Calculated properties

Na14Cd3Sb4O20 (space group P-1, no. 2) was studied in a learned potential, on a structure that the potential relaxed and DFT didn't, where its volume by a learned potential, on a structure that it relaxed and DFT didn't equals 12.12 Å³ per atom, its formation energy by a learned potential, on a structure that it relaxed and DFT didn't equals -1.763 eV per atom and its energy above rivals by a learned potential, on a structure that it relaxed and DFT didn't equals 38 meV per atom. Within a learned potential, on a structure that the potential relaxed and DFT didn't, AlHf4N5 (space group P3m1, no. 156) is found to have a volume by a learned potential, on a structure that it relaxed and DFT didn't of 11.50 Å³ per atom, a formation energy by a learned potential, on a structure that it relaxed and DFT didn't of -1.676 eV per atom and an energy above rivals by a learned potential, on a structure that it relaxed and DFT didn't of 174 meV per atom. Within a learned potential, on a structure that the potential relaxed and DFT didn't, Re6PtC3 (space group P-6m2, no. 187) is found to have a volume by a learned potential, on a structure that it relaxed and DFT didn't of 11.83 Å³ per atom, a formation energy by a learned potential, on a structure that it relaxed and DFT didn't of 0.007 eV per atom and an energy above rivals by a learned potential, on a structure that it relaxed and DFT didn't of 120 meV per atom. Ho6Ni16Si7 (space group Fm-3m, no. 225) was studied in a learned potential, on a structure that the potential relaxed and DFT didn't, where its volume by a learned potential, on a structure that it relaxed and DFT didn't equals 13.69 Å³ per atom, its formation energy by a learned potential, on a structure that it relaxed and DFT didn't equals -0.694 eV per atom and its energy above rivals by a learned potential, on a structure that it relaxed and DFT didn't equals 11 meV per atom. Within a learned potential, on a structure that the potential relaxed and DFT didn't, ScHf2N (space group P3m1, no. 156) is found to have a volume by a learned potential, on a structure that it relaxed and DFT didn't of 16.95 Å³ per atom, a formation energy by a learned potential, on a structure that it relaxed and DFT didn't of -1.040 eV per atom and an energy above rivals by a learned potential, on a structure that it relaxed and DFT didn't of 34 meV per atom. Within a learned potential, on a structure that the potential relaxed and DFT didn't, CsSe2 (space group I4/mcm) is found to have a volume by a learned potential, on a structure that it relaxed and DFT didn't of 34.93 Å³ per atom, a formation energy by a learned potential, on a structure that it relaxed and DFT didn't of -0.695 eV per atom and an energy above rivals by a learned potential, on a structure that it relaxed and DFT didn't of 153 meV per atom. Within a learned potential, on a structure that the potential relaxed and DFT didn't, KBaC3 (space group I213, no. 199) is found to have a volume by a learned potential, on a structure that it relaxed and DFT didn't of 21.46 Å³ per atom, a formation energy by a learned potential, on a structure that it relaxed and DFT didn't of -0.036 eV per atom and an energy above rivals by a learned potential, on a structure that it relaxed and DFT didn't of 86 meV per atom. Ta9Si2As4 (space group I-42m, no. 121) was studied in a learned potential, on a structure that the potential relaxed and DFT didn't, where its volume by a learned potential, on a structure that it relaxed and DFT didn't equals 16.43 Å³ per atom, its formation energy by a learned potential, on a structure that it relaxed and DFT didn't equals -0.522 eV per atom and its energy above rivals by a learned potential, on a structure that it relaxed and DFT didn't equals 102 meV per atom. LiBaLaRuSi (space group P4/nmm, no. 129) was studied in a learned potential, on a structure that the potential relaxed and DFT didn't, where its volume by a learned potential, on a structure that it relaxed and DFT didn't equals 29.64 Å³ per atom, its formation energy by a learned potential, on a structure that it relaxed and DFT didn't equals -0.400 eV per atom and its energy above rivals by a learned potential, on a structure that it relaxed and DFT didn't equals 73 meV per atom. Mo8TcBi (space group P4/nmm, no. 129) was studied in a learned potential, on a structure that the potential relaxed and DFT didn't, where its volume by a learned potential, on a structure that it relaxed and DFT didn't equals 16.67 Å³ per atom, its formation energy by a learned potential, on a structure that it relaxed and DFT didn't equals 0.040 eV per atom and its energy above rivals by a learned potential, on a structure that it relaxed and DFT didn't equals 40 meV per atom. Within a learned potential, on a structure that the potential relaxed and DFT didn't, YCoAl (space group Pnma, no. 62) is found to have a volume by a learned potential, on a structure that it relaxed and DFT didn't of 17.80 Å³ per atom, a formation energy by a learned potential, on a structure that it relaxed and DFT didn't of -0.456 eV per atom and an energy above rivals by a learned potential, on a structure that it relaxed and DFT didn't of 18 meV per atom. MoSi7Se8S7Cl (space group P1, no. 1) was studied in a learned potential, on a structure that the potential relaxed and DFT didn't, where its volume by a learned potential, on a structure that it relaxed and DFT didn't equals 23.19 Å³ per atom, its formation energy by a learned potential, on a structure that it relaxed and DFT didn't equals -0.562 eV per atom and its energy above rivals by a learned potential, on a structure that it relaxed and DFT didn't equals 153 meV per atom. Within a learned potential, on a structure that the potential relaxed and DFT didn't, Ti2TlN (space group P-3m1, no. 164) is found to have a volume by a learned potential, on a structure that it relaxed and DFT didn't of 14.90 Å³ per atom, a formation energy by a learned potential, on a structure that it relaxed and DFT didn't of -0.890 eV per atom and an energy above rivals by a learned potential, on a structure that it relaxed and DFT didn't of 155 meV per atom. NiZr14P6Te14 (space group P-3c1, no. 165) was studied in a learned potential, on a structure that the potential relaxed and DFT didn't, where its volume by a learned potential, on a structure that it relaxed and DFT didn't equals 25.25 Å³ per atom, its formation energy by a learned potential, on a structure that it relaxed and DFT didn't equals -1.143 eV per atom and its energy above rivals by a learned potential, on a structure that it relaxed and DFT didn't equals 79 meV per atom. Sc3Ge3Te (space group Pmmn, no. 59) was studied in a learned potential, on a structure that the potential relaxed and DFT didn't, where its volume by a learned potential, on a structure that it relaxed and DFT didn't equals 20.08 Å³ per atom, its formation energy by a learned potential, on a structure that it relaxed and DFT didn't equals -0.847 eV per atom and its energy above rivals by a learned potential, on a structure that it relaxed and DFT didn't equals 55 meV per atom. Within a learned potential, on a structure that the potential relaxed and DFT didn't, LiNi2Si (space group P4/mmm, no. 123) is found to have a volume by a learned potential, on a structure that it relaxed and DFT didn't of 11.37 Å³ per atom, a formation energy by a learned potential, on a structure that it relaxed and DFT didn't of -0.320 eV per atom and an energy above rivals by a learned potential, on a structure that it relaxed and DFT didn't of 166 meV per atom. Na8Ca2Zr26N39 (space group P1, no. 1) was studied in a learned potential, on a structure that the potential relaxed and DFT didn't, where its volume by a learned potential, on a structure that it relaxed and DFT didn't equals 13.37 Å³ per atom, its formation energy by a learned potential, on a structure that it relaxed and DFT didn't equals -1.512 eV per atom and its energy above rivals by a learned potential, on a structure that it relaxed and DFT didn't equals 47 meV per atom. Within a learned potential, on a structure that the potential relaxed and DFT didn't, La16LuZrZn18Si18 (space group P-6, no. 174) is found to have a volume by a learned potential, on a structure that it relaxed and DFT didn't of 21.60 Å³ per atom, a formation energy by a learned potential, on a structure that it relaxed and DFT didn't of -0.645 eV per atom and an energy above rivals by a learned potential, on a structure that it relaxed and DFT didn't of 30 meV per atom.